Task: estimate the r²SCAN+rVV10 result for amorphous Sb5Se48Te47 (remark: a learned potential made the glass).
Answer: harmonic specific heat at 500 K 0.237 J g⁻¹ K⁻¹ and harmonic specific heat at 600 K 0.238 J g⁻¹ K⁻¹

Q: What does r²SCAN+rVV10 give for amorphous Hf41Zr32Al27 oxide (remark: a learned potential made the glass)?
A: The harmonic specific heat at 100 K is 0.140 J g⁻¹ K⁻¹, the harmonic specific heat at 150 K is 0.221 J g⁻¹ K⁻¹, the harmonic specific heat at 200 K is 0.287 J g⁻¹ K⁻¹, the harmonic specific heat at 250 K is 0.338 J g⁻¹ K⁻¹, the harmonic specific heat at 300 K is 0.375 J g⁻¹ K⁻¹ and the harmonic specific heat at 400 K is 0.424 J g⁻¹ K⁻¹.

Q: What does r²SCAN+rVV10 give for a-Si–B–O–N (38.4 at.% Si, 4.3 at.% B, 5.7 at.% O and 51.6 at.% N) (remark: a learned potential made the glass)?
A: The harmonic specific heat at 100 K is 0.160 J g⁻¹ K⁻¹, the harmonic specific heat at 150 K is 0.311 J g⁻¹ K⁻¹, the harmonic specific heat at 200 K is 0.456 J g⁻¹ K⁻¹, the harmonic specific heat at 250 K is 0.585 J g⁻¹ K⁻¹, the harmonic specific heat at 300 K is 0.695 J g⁻¹ K⁻¹ and the harmonic specific heat at 400 K is 0.863 J g⁻¹ K⁻¹.

Q: What does r²SCAN+rVV10 give for a-AgGeAsSe (atomic ratio Ag:Ge:As:Se = 22:19:29:30) (remark: a learned potential made the glass)?
A: The harmonic specific heat at 100 K is 0.218 J g⁻¹ K⁻¹, the harmonic specific heat at 150 K is 0.256 J g⁻¹ K⁻¹, the harmonic specific heat at 200 K is 0.273 J g⁻¹ K⁻¹, the harmonic specific heat at 250 K is 0.283 J g⁻¹ K⁻¹, the harmonic specific heat at 300 K is 0.288 J g⁻¹ K⁻¹ and the harmonic specific heat at 400 K is 0.293 J g⁻¹ K⁻¹.

Q: What does DFT-r2SCAN give for amorphous CoZrP alloy (atomic ratio Co:Zr:P = 60:15:25) (remark: a learned potential made the glass)?
A: The harmonic specific heat at 100 K is 0.221 J g⁻¹ K⁻¹, the harmonic specific heat at 150 K is 0.304 J g⁻¹ K⁻¹, the harmonic specific heat at 200 K is 0.350 J g⁻¹ K⁻¹, the harmonic specific heat at 250 K is 0.378 J g⁻¹ K⁻¹, the harmonic specific heat at 300 K is 0.394 J g⁻¹ K⁻¹ and the harmonic specific heat at 400 K is 0.413 J g⁻¹ K⁻¹.

Q: What does r²SCAN+rVV10 give for a-Al20Sc20O60 (remark: a learned potential made the glass)?
A: The harmonic specific heat at 500 K is 0.897 J g⁻¹ K⁻¹ and the harmonic specific heat at 600 K is 0.936 J g⁻¹ K⁻¹.

Task: estimate the r²SCAN+rVV10 result for amorphous Zr90Al10 oxynitride with 25% N (remark: a learned potential made the glass).
Answer: harmonic specific heat at 100 K 0.172 J g⁻¹ K⁻¹, harmonic specific heat at 150 K 0.274 J g⁻¹ K⁻¹, harmonic specific heat at 200 K 0.354 J g⁻¹ K⁻¹, harmonic specific heat at 250 K 0.414 J g⁻¹ K⁻¹, harmonic specific heat at 300 K 0.457 J g⁻¹ K⁻¹ and harmonic specific heat at 400 K 0.512 J g⁻¹ K⁻¹

Q: What does r²SCAN+rVV10 give for a-In18Zn16.3Sn7.5O58.2 (remark: a learned potential made the glass)?
A: The harmonic specific heat at 500 K is 0.459 J g⁻¹ K⁻¹ and the harmonic specific heat at 600 K is 0.472 J g⁻¹ K⁻¹.

Q: What does DFT-r2SCAN give for amorphous WIrFe alloy (atomic ratio W:Ir:Fe = 58:37:5) (remark: a learned potential made the glass; some cells are partly ordered)?
A: The harmonic specific heat at 500 K is 0.136 J g⁻¹ K⁻¹ and the harmonic specific heat at 600 K is 0.137 J g⁻¹ K⁻¹.

Task: estimate the r²SCAN+rVV10 result for amorphous Si29In14Te38Se19 (remark: a learned potential made the glass).
Answer: harmonic specific heat at 500 K 0.276 J g⁻¹ K⁻¹ and harmonic specific heat at 600 K 0.278 J g⁻¹ K⁻¹

Q: What does r²SCAN+rVV10 give for a-Zr22.3Hf11O66.7 (remark: a learned potential made the glass)?
A: The harmonic specific heat at 100 K is 0.146 J g⁻¹ K⁻¹, the harmonic specific heat at 150 K is 0.228 J g⁻¹ K⁻¹, the harmonic specific heat at 200 K is 0.292 J g⁻¹ K⁻¹, the harmonic specific heat at 250 K is 0.339 J g⁻¹ K⁻¹, the harmonic specific heat at 300 K is 0.373 J g⁻¹ K⁻¹ and the harmonic specific heat at 400 K is 0.416 J g⁻¹ K⁻¹.

Q: What does DFT-r2SCAN give for amorphous Mo54B40P6 (remark: a learned potential made the glass)?
A: The harmonic specific heat at 100 K is 0.157 J g⁻¹ K⁻¹, the harmonic specific heat at 150 K is 0.228 J g⁻¹ K⁻¹, the harmonic specific heat at 200 K is 0.277 J g⁻¹ K⁻¹, the harmonic specific heat at 250 K is 0.312 J g⁻¹ K⁻¹, the harmonic specific heat at 300 K is 0.338 J g⁻¹ K⁻¹ and the harmonic specific heat at 400 K is 0.370 J g⁻¹ K⁻¹.

Task: estimate the r²SCAN+rVV10 result for amorphous Sn52Ga29Mg19 oxide (remark: a learned potential made the glass).
Answer: harmonic specific heat at 500 K 0.521 J g⁻¹ K⁻¹ and harmonic specific heat at 600 K 0.539 J g⁻¹ K⁻¹

Q: What does r²SCAN+rVV10 give for a-Zr20.3Pb19.5O60.2 (remark: a learned potential made the glass)?
A: The harmonic specific heat at 500 K is 0.335 J g⁻¹ K⁻¹ and the harmonic specific heat at 600 K is 0.343 J g⁻¹ K⁻¹.

Q: What does r²SCAN+rVV10 give for a-SiN:H (30 at.% Si, 38 at.% N and 32 at.% H, density 2.522 g/cm³) (remark: a learned potential made the glass)?
A: The harmonic specific heat at 100 K is 0.211 J g⁻¹ K⁻¹, the harmonic specific heat at 150 K is 0.382 J g⁻¹ K⁻¹, the harmonic specific heat at 200 K is 0.546 J g⁻¹ K⁻¹, the harmonic specific heat at 250 K is 0.696 J g⁻¹ K⁻¹, the harmonic specific heat at 300 K is 0.829 J g⁻¹ K⁻¹ and the harmonic specific heat at 400 K is 1.04 J g⁻¹ K⁻¹.

Task: estimate the r²SCAN+rVV10 result for a-Zn30.9Al15.2O53.8 (remark: a learned potential made the glass).
Answer: harmonic specific heat at 500 K 0.669 J g⁻¹ K⁻¹ and harmonic specific heat at 600 K 0.693 J g⁻¹ K⁻¹

Task: estimate the r²SCAN+rVV10 result for a-AsSe (atomic ratio As:Se = 37:63) (remark: a learned potential made the glass).
Answer: harmonic specific heat at 500 K 0.316 J g⁻¹ K⁻¹ and harmonic specific heat at 600 K 0.318 J g⁻¹ K⁻¹

Task: estimate the r²SCAN+rVV10 result for a-Nb6.1Ti3.8Ta1.9Te20.2O68 (remark: a learned potential made the glass).
Answer: harmonic specific heat at 500 K 0.468 J g⁻¹ K⁻¹ and harmonic specific heat at 600 K 0.483 J g⁻¹ K⁻¹

Task: estimate the r²SCAN+rVV10 result for a-In33.7Zn7.9O58.4 (remark: a learned potential made the glass).
Answer: harmonic specific heat at 500 K 0.430 J g⁻¹ K⁻¹ and harmonic specific heat at 600 K 0.441 J g⁻¹ K⁻¹

Task: estimate the r²SCAN+rVV10 result for a-Ta16.9Nb11.7O71.4 (remark: a learned potential made the glass).
Answer: harmonic specific heat at 500 K 0.415 J g⁻¹ K⁻¹ and harmonic specific heat at 600 K 0.430 J g⁻¹ K⁻¹

Task: estimate the r²SCAN+rVV10 result for a-Pb–O–Bi–Al–Si (7.2 at.% Pb, 62.3 at.% O, 3.7 at.% Bi, 8.3 at.% Al and 18.6 at.% Si) (remark: a learned potential made the glass).
Answer: harmonic specific heat at 500 K 0.519 J g⁻¹ K⁻¹ and harmonic specific heat at 600 K 0.546 J g⁻¹ K⁻¹

Task: estimate the r²SCAN+rVV10 result for amorphous Al54Si46 oxide (remark: a learned potential made the glass).
Answer: harmonic specific heat at 100 K 0.252 J g⁻¹ K⁻¹, harmonic specific heat at 150 K 0.414 J g⁻¹ K⁻¹, harmonic specific heat at 200 K 0.552 J g⁻¹ K⁻¹, harmonic specific heat at 250 K 0.668 J g⁻¹ K⁻¹, harmonic specific heat at 300 K 0.763 J g⁻¹ K⁻¹ and harmonic specific heat at 400 K 0.902 J g⁻¹ K⁻¹

Q: What does r²SCAN+rVV10 give for amorphous As17Ag10S73 (remark: a learned potential made the glass)?
A: The harmonic specific heat at 100 K is 0.302 J g⁻¹ K⁻¹, the harmonic specific heat at 150 K is 0.381 J g⁻¹ K⁻¹, the harmonic specific heat at 200 K is 0.429 J g⁻¹ K⁻¹, the harmonic specific heat at 250 K is 0.459 J g⁻¹ K⁻¹, the harmonic specific heat at 300 K is 0.478 J g⁻¹ K⁻¹ and the harmonic specific heat at 400 K is 0.499 J g⁻¹ K⁻¹.

Task: estimate the r²SCAN+rVV10 result for a-GeAsTeSe (atomic ratio Ge:As:Te:Se = 32:12:28:28) (remark: a learned potential made the glass).
Answer: harmonic specific heat at 500 K 0.272 J g⁻¹ K⁻¹ and harmonic specific heat at 600 K 0.274 J g⁻¹ K⁻¹